First-principles data

Compound & System & Method & Remark & Result \\
\hline
substrate-free ZrO$_2$ film 8 cation layers thick, cut parallel to the (111) plane of the monoclinic P21/c crystal & uncapped, lattice free to relax in plane, pre-relaxation areas & one-shot HSE06 on r2SCAN+rVV10 orbitals and geometries & this method missed its lab check; the k-mesh can miss a band edge & ionisation energy (from the bulk band edge, mean of both faces) 7.95 eV \\
substrate-free HfO$_2$ film 8 cation layers thick, cut parallel to the (110) plane of the monoclinic P21/c crystal & double-sided H$_2$O adsorption, 1 per side per 38 Å² cell & one-shot HSE06 on r2SCAN+rVV10 orbitals and geometries & this method missed its lab check; sensitive to the arrangement of H; the k-mesh can miss a band edge & ionisation energy (from the bulk band edge, mean of both faces) 7.66 eV \\
t-Hf$_{0.5}$Zr$_{0.5}$O$_2$ (110) slab in vacuum (P42/nmc, 6 cation layers) & indexed on a 3.6 × 3.6 × 5.2 Å cell, Hf and Zr in alternate planes, in-plane lattice relaxed, with areas as cut, bare & HSE06 on r2SCAN+rVV10 geometries & not checked against measurements; the k-mesh can miss a band edge & ionisation energy (mean of both faces) 8.39 eV; electron affinity (mean of both faces) 3.33 eV; calculated band gap (counting any surface states) 5.07 eV \\